Calculated properties

crystal; system; method; remark; result
a-In-Ga-O (cation ratio In:Ga = 1:1); "O atom (bonded to 2 In and 1 Ga; 3.52 Å from the defect) at an O vacancy (charge +2; the missing O was bonded to 2 In and 1 Ga; nearest metals In at 2.3 Å, In at 2.4 Å, Ga at 3.3 Å, In at 3.4 Å and In at 3.6 Å)"; HSE06 on r2SCAN geometries; "such values missed their lab check; a learned potential made the glass"; ¹⁷O C_Q 5.08 MHz
amorphous Ga-Zn oxide (Ga:Zn = 2:1); "O atom (bonded to 2 Ga and 1 Zn; 2.93 Å from the defect) at interstitial H (charge -1; as H on metal; nearest metals Zn at 1.7 Å, Zn at 1.7 Å, Ga at 2.5 Å, Ga at 3.1 Å and Ga at 3.3 Å)"; HSE06 on r2SCAN geometries; "such values missed their lab check; a learned potential made the glass; usually not the lowest form at this charge; includes a lasting rearrangement of the glass"; ¹⁷O C_Q 5.57 MHz
a-In-Zn-O (cation ratio In:Zn = 1:3); "O atom (neighbours Zn at 1.93 Å (which has 4 O), Zn at 2.01 Å (5 O), In at 2.11 Å (6 O), Zn at 2.23 Å (4 O); 3.99 Å from the defect) at interstitial H (charge -1; as H on metal; nearest metals Zn at 1.5 Å, Zn at 1.8 Å, Zn at 2.1 Å, Zn at 2.7 Å and Zn at 3.1 Å)"; LAK on r2SCAN geometries; "such values missed their lab check; a learned potential made the glass; usually not the lowest form at this charge"; "¹⁷O C_Q 1.95 MHz; electric-field-gradient (EFG) asymmetry η 0.44"
amorphous oxide with a metal composition of In:Ga:Zn = 1:4:1; "O atom (bonded to 1 In and 2 Ga; 2.88 Å from the defect) at an O vacancy (charge 0; the missing O was bonded to 3 Ga; nearest metals Ga at 2.2 Å, Ga at 2.3 Å, Ga at 2.3 Å, Zn at 2.8 Å and Ga at 3.1 Å)"; r2SCAN; "such values missed their lab check; a learned potential made the glass; includes a lasting rearrangement of the glass"; "¹⁷O C_Q 6.18 MHz; electric-field-gradient (EFG) asymmetry η 0.12"
a-In-Ga-O (cation ratio In:Ga = 1:5); "O atom (bonded to 1 In and 2 Ga; 3.91 Å from the defect) at interstitial H (charge +1; as a hydroxyl; nearest metals Ga at 2.3 Å, Ga at 2.6 Å, Ga at 2.8 Å, Ga at 2.8 Å and Ga at 2.8 Å)"; HSE06 on r2SCAN geometries; "such values missed their lab check; a learned potential made the glass"; ¹⁷O C_Q 7.00 MHz
a-In-Ga-O (cation ratio In:Ga = 2:1); O atom (bonded to 3 In at 2.07 to 2.14 Å), defect-free, quenched sample 5; HSE06 on r2SCAN geometries; "such values missed their lab check; a learned potential made the glass"; ¹⁷O C_Q 5.71 MHz
a-In-Zn-O (cation ratio In:Zn = 1:5); "O atom (neighbours Zn at 1.93 Å (which has 4 O), Zn at 1.97 Å (4 O), Zn at 2.03 Å (4 O), In at 2.14 Å (5 O); 2.63 Å from the defect) at interstitial H (charge -1; as H on metal; nearest metals In at 1.8 Å, Zn at 1.8 Å, Zn at 2.8 Å, Zn at 2.9 Å and Zn at 3.0 Å)"; r2SCAN; "such values missed their lab check; a learned potential made the glass; usually not the lowest form at this charge; the sign means little, as η is near 1"; "¹⁷O C_Q -1.43 MHz; electric-field-gradient (EFG) asymmetry η 0.96"
amorphous oxide with a metal composition of In:Ga:Zn = 3:1:1; O atom (bonded to 3 In and 1 Zn at 1.96 to 2.24 Å), defect-free, quenched sample 7; r2SCAN; "such values missed their lab check; a learned potential made the glass"; "¹⁷O C_Q -1.93 MHz; electric-field-gradient (EFG) asymmetry η 0.77"
amorphous oxide with a metal composition of In:Ga:Zn = 1:2:1; "O atom (bonded to 2 Ga and 1 Zn; 3.45 Å from the defect) at an O vacancy (charge +2; the missing O was bonded to 1 In, 1 Ga and 2 Zn; nearest metals Ga at 2.5 Å, In at 2.6 Å, Zn at 2.6 Å, Zn at 3.4 Å and Ga at 3.5 Å)"; r2SCAN; "such values missed their lab check; a learned potential made the glass"; "¹⁷O C_Q 5.12 MHz; electric-field-gradient (EFG) asymmetry η 0.41"
amorphous In-Ga-Zn oxide (In:Ga:Zn = 3:2:1); "O atom (bonded to 2 In and 1 Ga; 3.11 Å from the defect) at an O vacancy (charge 0; the missing O was bonded to 1 In, 1 Ga and 1 Zn; nearest metals Zn at 1.6 Å, Ga at 1.6 Å, In at 2.2 Å, Ga at 3.2 Å and Ga at 3.7 Å)"; LAK on r2SCAN geometries; "such values missed their lab check; a learned potential made the glass"; ¹⁷O C_Q 4.07 MHz
amorphous In-Ga-Zn oxide (In:Ga:Zn = 2:1:2); "O atom (bonded to 4 Zn; 3.77 Å from the defect) at interstitial H (charge -1; as H on metal; nearest metals Zn at 1.6 Å, In at 1.9 Å, Ga at 3.4 Å, Zn at 3.5 Å and Zn at 3.5 Å)"; r2SCAN; "such values missed their lab check; a learned potential made the glass; usually not the lowest form at this charge"; "¹⁷O C_Q 1.14 MHz; electric-field-gradient (EFG) asymmetry η 0.81"
amorphous In-Zn oxide (In:Zn = 2:1); "O atom (bonded to 4 In; 3.05 Å from the defect) at an O vacancy holding two H (charge 0; as two H on metals; the missing O was bonded to 3 In and 1 Zn; nearest metals In at 2.0 Å, In at 2.1 Å, In at 2.4 Å, Zn at 2.7 Å and In at 3.3 Å)"; LAK on r2SCAN geometries; "such values missed their lab check; a learned potential made the glass"; ¹⁷O C_Q 2.46 MHz
a-In-Ga-O (cation ratio In:Ga = 3:1); "O atom (bonded to 3 In and 1 Ga; 3.88 Å from the defect) at interstitial H (charge -1; as H on metal; nearest metals In at 1.8 Å, In at 1.9 Å, Ga at 2.8 Å, In at 3.1 Å and In at 3.4 Å)"; HSE06 on r2SCAN geometries; "such values missed their lab check; a learned potential made the glass; usually not the lowest form at this charge"; ¹⁷O C_Q -2.46 MHz
amorphous oxide with a metal composition of In:Ga:Zn = 10:1:1; "O atom (bonded to 2 In, 1 Ga and 1 Zn; 2.70 Å from the defect) at interstitial H (charge -1; as H on metal; nearest metals Ga at 1.6 Å, In at 2.9 Å, In at 3.1 Å, Zn at 3.2 Å and In at 3.3 Å)"; HSE06 on r2SCAN geometries; "such values missed their lab check; a learned potential made the glass; the structure isn't a minimum in HSE06; usually not the lowest form at this charge"; ¹⁷O C_Q -1.78 MHz
amorphous In2O3; O atom (bonded to 4 In at 2.10 to 2.32 Å), defect-free, quenched sample 5; HSE06 on r2SCAN geometries; "such values missed their lab check; a learned potential made the glass"; ¹⁷O C_Q 3.04 MHz
a-In-Zn-O (cation ratio In:Zn = 5:1); "O atom (bonded to 1 In and 3 Zn; 3.18 Å from the defect) at interstitial H (charge -1; as a hydroxyl; nearest metals Zn at 2.4 Å, Zn at 2.4 Å, Zn at 2.5 Å, In at 2.5 Å and In at 3.1 Å)"; LAK on r2SCAN geometries; "such values missed their lab check; a learned potential made the glass; metals trap two of the electrons, and in HSE06 such forms are almost never as stable as charge +1; includes a lasting rearrangement of the glass"; ¹⁷O C_Q -1.60 MHz
amorphous In-Ga-Zn oxide (In:Ga:Zn = 5:1:3); "O atom (bonded to 2 In, 1 Ga and 1 Zn; to 1 In, 1 Ga and 2 Zn without the defect; 1.74 Å from the defect) at an O vacancy holding one H (charge +1; as H on metal; the missing O was bonded to 2 In and 2 Zn; nearest metals In at 1.9 Å, Zn at 2.0 Å, Zn at 2.4 Å, In at 2.6 Å and Ga at 3.5 Å)"; HSE06 on r2SCAN geometries; "such values missed their lab check; a learned potential made the glass; the sign means little, as η is near 1"; ¹⁷O C_Q 2.57 MHz
a-In-Ga-O (cation ratio In:Ga = 1:2); "O atom (bonded to 1 In and 2 Ga; 3.40 Å from the defect) at an O vacancy holding one H (charge -1; as H on metal; the missing O was bonded to 1 In and 2 Ga; nearest metals Ga at 1.6 Å, In at 1.7 Å, Ga at 2.1 Å, Ga at 3.2 Å and Ga at 3.8 Å)"; r2SCAN; "such values missed their lab check; a learned potential made the glass; metals trap two of the electrons, and in HSE06 such forms are almost never as stable as charge +1"; "¹⁷O C_Q 4.67 MHz; electric-field-gradient (EFG) asymmetry η 0.12"
a-Ga-Zn-O (cation ratio Ga:Zn = 1:5); "O atom (bonded to 1 Ga and 3 Zn; 3.33 Å from the defect) at interstitial H (charge +1; as a hydroxyl; nearest metals Ga at 2.5 Å, Zn at 2.6 Å, Zn at 2.9 Å, Zn at 2.9 Å and Zn at 3.0 Å)"; HSE06 on r2SCAN geometries; "such values missed their lab check; a learned potential made the glass"; ¹⁷O C_Q 2.68 MHz
amorphous oxide with a metal composition of In:Ga:Zn = 4:1:1; "O atom (bonded to 4 In; to 2 In and 1 Ga without the defect; 1.73 Å from the defect) at an O vacancy (charge +2; the missing O was bonded to 4 In; nearest metals In at 2.0 Å, In at 2.3 Å, In at 2.5 Å, In at 2.6 Å and In at 3.1 Å)"; LAK on r2SCAN geometries; "such values missed their lab check; a learned potential made the glass; includes a lasting rearrangement of the glass"; ¹⁷O C_Q 3.46 MHz
amorphous InGaZnO4; "O atom (bonded to 2 Ga and 1 Zn; to 1 In, 1 Ga and 1 Zn without the defect; 2.12 Å from the defect) at an O vacancy holding one H (charge -1; as H on metal; the missing O was bonded to 1 In, 2 Ga and 1 Zn; nearest metals Zn at 1.9 Å, Ga at 1.9 Å, In at 2.5 Å, Ga at 2.9 Å and Ga at 3.1 Å)"; HSE06 on r2SCAN geometries; "such values missed their lab check; a learned potential made the glass; it may ionize in a larger cell; metals trap two of the electrons, and in HSE06 such forms are almost never as stable as charge +1; includes a lasting rearrangement of the glass"; ¹⁷O C_Q 5.04 MHz
a-In-Zn-O (cation ratio In:Zn = 1:2); "O atom (neighbours In at 2.06 Å (which has 3 O), In at 2.19 Å (6 O), In at 2.20 Å (6 O); 1.71 Å from the defect) at an O vacancy with two H 4.1 and 4.2 Å away (charge 0; as two H on metals; the missing O was bonded to 4 In; the metals nearest to the vacant site are In at 2.3 Å, In at 2.6 Å, In at 2.6 Å, In at 2.8 Å and Zn at 3.0 Å)"; HSE06 on r2SCAN geometries; "such values missed their lab check; a learned potential made the glass"; "¹⁷O C_Q 4.70 MHz; electric-field-gradient (EFG) asymmetry η 0.71"
amorphous Ga2O3; "O atom (bonded to 3 Ga; 2.59 Å from the defect) at interstitial H (charge -1; as H on metal; nearest metals Ga at 1.5 Å, Ga at 2.4 Å, Ga at 3.1 Å, Ga at 3.2 Å and Ga at 3.3 Å)"; LAK on r2SCAN geometries; "such values missed their lab check; a learned potential made the glass; usually not the lowest form at this charge"; ¹⁷O C_Q 5.06 MHz
a-In-Zn-O (cation ratio In:Zn = 1:1); "O atom (bonded to 3 In and 1 Zn; 3.81 Å from the defect) at interstitial H (charge -1; as H on metal; nearest metals In at 1.9 Å, In at 2.0 Å, In at 2.6 Å, In at 3.2 Å and In at 3.5 Å)"; LAK on r2SCAN geometries; "such values missed their lab check; a learned potential made the glass; usually not the lowest form at this charge"; ¹⁷O C_Q 2.88 MHz